Li4NCl in R-3m (+3% biaxial strain in the (10-10) plane, other dimensions held) was studied in PBEsol, where its strain energy Es equals 5.553 meV per atom and its half-trace of the in-plane stress tensor (compression negative) equals 2.682 GPa.

Within r2SCAN+rVV10, Sn5S7 in P-3m1 (ε_biax = -1.6% in the (0001) plane) (remark: doubtful) is found to have a strain energy Es of 4.108 meV per atom.

Within SCAN+rVV10, wurtzite InAs in P63mc (+1.6% biaxial strain in the (10-10) plane) is found to have a strain energy Es of 3.965 meV per atom and a half-trace of the in-plane stress tensor (compression negative) of 1.723 GPa.

SnGe4Se5 in Immm (under uniaxial strain of +2% in the [001] direction) was studied in PBEsol, where its strain energy Es equals 2.285 meV per atom and its stress along the uniaxial loading direction (positive for tension) equals 1.667 GPa.

Pb4CdS4Te in I4/m (-0.5% uniaxial strain along [100]) was studied in PBEsol, where its strain energy Es equals 0.175 meV per atom and its stress along the uniaxial loading direction (positive for tension) equals -0.386 GPa.

Within CHGNet 0.3.0 (machine-learned potential), Ti3MoRu3Co in P4mm (ε_biax = +3% in the (100) plane) is found to have a strain energy Es of 8.518 meV per atom and a half-trace of the in-plane stress tensor (compression negative) of 3.210 GPa.

NbWMn4 in P-3m1 (ε_biax = +3% in the (0001) plane) was studied in HSE06, where its strain energy Es equals 32.43 meV per atom and its half-trace of the in-plane stress tensor (compression negative) equals 13.23 GPa.

TiMoMn4 in F-43m (ε_biax = -0.8% in the (001) plane) was studied in r2SCAN, where its strain energy Es equals 1.202 meV per atom and its half-trace of the in-plane stress tensor (compression negative) equals -1.754 GPa.

C15 NbCr2 in Fd-3m (+2% uniaxial strain along [110]) was studied in SevenNet-0 (machine-learned potential), where its strain energy Es equals 1.335 meV per atom and its stress along the uniaxial loading direction (positive for tension) equals 1.739 GPa.

Ag4SiGeS6 in P1 (under uniaxial strain of +1% in the [100] direction) was studied in MACE-MPA-0 (machine-learned potential), where its strain energy Es equals 0.275 meV per atom and its stress along the uniaxial loading direction (positive for tension) equals 0.394 GPa.

Within PET-OMat-S (machine-learned potential), Sr3Mg2P4 in C2/m (ε_biax = -1% in the (100) plane) is found to have a strain energy Es of 1.710 meV per atom and a half-trace of the in-plane stress tensor (compression negative) of -1.119 GPa.

Within SevenNet-0 (machine-learned potential), C16 Al2Cu (ε_biax = +2.4% in the (100) plane) is found to have a strain energy Es of 2.626 meV per atom and a half-trace of the in-plane stress tensor (compression negative) of 1.083 GPa.

Within CHGNet 0.3.0 (machine-learned potential), CuAl2O4 spinel (under uniaxial strain of -1% in the [001] direction) is found to have a strain energy Es of 0.238 meV per atom and a stress along the uniaxial loading direction (positive for tension) of -0.648 GPa.

D024 TiPt3 in P6_3/mmc (under +1.12% shear between [0001] and [11-20]) was studied in PET-OMat-S (machine-learned potential), where its strain energy Es equals 0.505 meV per atom and its stress in shear equals 0.952 GPa.

Within PET-MAD-S 1.6 (machine-learned potential), delafossite ScCuO2 in R-3m (+4.5% equibiaxial strain in (11-20), other strain components zero) is found to have a strain energy Es of 57.33 meV per atom and a half-trace of the in-plane stress tensor (compression negative) of 14.31 GPa.

Within PET-OMat-S (machine-learned potential), YBiO4 in I4_1/amd (ε_biax = -0.8% in the (001) plane) is found to have a strain energy Es of 1.115 meV per atom and a half-trace of the in-plane stress tensor (compression negative) of -1.405 GPa.

K4Li2AlGaP4 in I222 (ε_biax = +1.5% in the (001) plane) was studied in MACE-MPA-0+D3(BJ) (machine-learned potential), where its strain energy Es equals 2.294 meV per atom and its half-trace of the in-plane stress tensor (compression negative) equals 1.084 GPa.

zircon ScVO4 (+3% equibiaxial strain in (001), other strain components zero) was studied in PET-OMAD-S+D3(BJ) (machine-learned potential), where its strain energy Es equals 20.31 meV per atom and its half-trace of the in-plane stress tensor (compression negative) equals 8.703 GPa.

Within HSE12s, CsCuAs in C2/m (ε_biax = -1.5% in the (100) plane) (remark: doubtful: the k-mesh, or the interpolation on it, may be too coarse) is found to have a strain energy Es of 2.975 meV per atom and a half-trace of the in-plane stress tensor (compression negative) of -0.980 GPa.

Within PBEsol, Li2CaPbCl6 in R3 (under uniaxial strain of +1.5% in the [0001] direction) is found to have a strain energy Es of 0.302 meV per atom and a stress along the uniaxial loading direction (positive for tension) of 0.363 GPa.

Within GFN1-xTB (tight binding), In5PAs4 in Imm2 (ε_biax = +0.75% in the (100) plane) is found to have a strain energy Es of 0.760 meV per atom and a half-trace of the in-plane stress tensor (compression negative) of 0.597 GPa.

Within PET-MAD-S 1.6+D3(BJ) (machine-learned potential), Ga4Al4Sb5As3 in P3m1 (ε_biax = -2.25% in the (11-20) plane) is found to have a strain energy Es of 10.37 meV per atom and a half-trace of the in-plane stress tensor (compression negative) of -2.852 GPa.

Within non-SCC DFTB (tight binding), SiO2 in P6_322 (under uniaxial strain of -1.6% in the [0001] direction) is found to have a strain energy Es of 2.674 meV per atom and a stress along the uniaxial loading direction (positive for tension) of -3.595 GPa.

Within LDA, CdCN2 in R-3m (+2.4% shear strain between [11-20] and [0001]) is found to have a strain energy Es of 0.096 meV per atom and a stress in shear of 0.095 GPa.

LaFCl2 in R3m (under uniaxial strain of +0.5% in the [1-100] direction) was studied in PET-MAD-S 1.6+D3(BJ) (machine-learned potential), where its strain energy Es equals 0.139 meV per atom and its stress along the uniaxial loading direction (positive for tension) equals 0.395 GPa.

BaSr2Ti3O9 in P4/mmm (+1% biaxial strain in the (100) plane, other dimensions held) was studied in PBEsol, where its strain energy Es equals 2.840 meV per atom and its half-trace of the in-plane stress tensor (compression negative) equals 4.168 GPa.

kyanite (Al2SiO5) (under uniaxial strain of +3% in the [010] direction) was studied in rigid-ion Morse (force field), where its strain energy Es equals 7.381 meV per atom and its stress along the uniaxial loading direction (positive for tension) equals 8.551 GPa.

Ag5FCl4 in I4/mmm (+2.4% biaxial strain in the (001) plane, other dimensions held) was studied in r2SCAN, where its strain energy Es equals 5.752 meV per atom and its half-trace of the in-plane stress tensor (compression negative) equals 1.870 GPa.

Within r2SCAN, Sr2ScTaO6 in P4/mmm (under uniaxial strain of +1% in the [001] direction) is found to have a strain energy Es of 1.006 meV per atom and a stress along the uniaxial loading direction (positive for tension) of 2.688 GPa.

Within MACE-MPA-0 (machine-learned potential), Rb4Al5In in Imm2 (ε_biax = +1% in the (001) plane) is found to have a strain energy Es of 0.794 meV per atom and a half-trace of the in-plane stress tensor (compression negative) of 0.374 GPa.

Within Stillinger-Weber (force field), CdHg2ZnTe4 in I-4 (ε_biax = -1.6% in the (001) plane) is found to have a strain energy Es of 2.972 meV per atom and a half-trace of the in-plane stress tensor (compression negative) of -0.923 GPa.

Within PET-OMAD-S (machine-learned potential), Ga2Al5P4As3 in R3m (+1.5% equibiaxial strain in (10-10), other strain components zero) is found to have a strain energy Es of 5.144 meV per atom and a half-trace of the in-plane stress tensor (compression negative) of 2.520 GPa.